DFT results

At the DFT (r2SCAN) level, AuCaF<sub>5</sub> [P-1] shows a lowest optical phonon frequency at Γ (imaginary shown as negative) of 62.25 cm^-1, an orientationally averaged electronic relative permittivity ε<sub>r</sub>,∞ of 2.268 and an isotropically averaged refractive index n(λ → ∞) of 1.506.
At the DFT (r2SCAN) level, InCu<sub>2</sub>PdCo [P3m1] (in the unit cell of CoPdAu<sub>2</sub>In) shows a lowest optical phonon frequency at Γ (imaginary shown as negative) of 59.85 cm^-1.
According to DFT (r2SCAN), SnCsF<sub>3</sub> [R3c] has a lowest optical phonon frequency at Γ (imaginary shown as negative) of 54.01 cm^-1, an orientationally averaged electronic relative permittivity ε<sub>r</sub>,∞ of 2.556, an isotropically averaged refractive index n(λ → ∞) of 1.599 and a refractive index difference n<sub>e</sub> − n<sub>o</sub> of 0.000.
According to DFT (PBEsol), B<sub>5</sub>P<sub>2</sub>AsBi<sub>2</sub> [C2] (at p = 5 GPa) has a lowest optical phonon frequency at Γ (imaginary shown as negative) of 119.6 cm^-1, an orientationally averaged electronic relative permittivity ε<sub>r</sub>,∞ of 12.57 and an isotropically averaged refractive index n(λ → ∞) of 3.545.
According to PET-OMAD-S (machine-learned potential), AuSrGe<sub>3</sub> [I4mm] has a lowest optical phonon frequency at Γ (imaginary shown as negative) of 63.47 cm^-1.
At the r2SCAN+D3(BJ) level, Hg<sub>2</sub>AsI<sub>2</sub> [P-1] shows a lowest optical phonon frequency at Γ (imaginary shown as negative) of 26.63 cm^-1.
According to Stillinger-Weber (force field), Zn<sub>4</sub>HgSe<sub>2</sub>Te<sub>3</sub> [R3m] has a lowest optical phonon frequency at Γ (imaginary shown as negative) of 32.81 cm^-1.
According to DFT (PBEsol), Mn<sub>2</sub>Ge [P6<sub>3</sub>/mmc] ((0001) in-plane biaxial strain of +0.5%) has a lowest optical phonon frequency at Γ (imaginary shown as negative) of -28.09 cm^-1.
According to rVV10, Pt<sub>2</sub>SnS<sub>4</sub>Se<sub>2</sub> [P3m1] has a lowest optical phonon frequency at Γ (imaginary shown as negative) of 25.56 cm^-1.
At the PET-OMat-S (machine-learned potential) level, FeCeGe<sub>3</sub> [I4mm] (at p = 5 GPa) shows a lowest optical phonon frequency at Γ (imaginary shown as negative) of 107.9 cm^-1.
At the DFT-LDA level, InKS [P2<sub>1</sub>/m] (remark: doubtful: it relaxed to a cell whose proportions differ from the given one's by over 8%) shows a lowest optical phonon frequency at Γ (imaginary shown as negative) of 56.21 cm^-1.
According to DFT (PBEsol), Co<sub>2</sub>Si [Fm-3m] ((001) in-plane biaxial strain of +1%) has a lowest optical phonon frequency at Γ (imaginary shown as negative) of 236.7 cm^-1.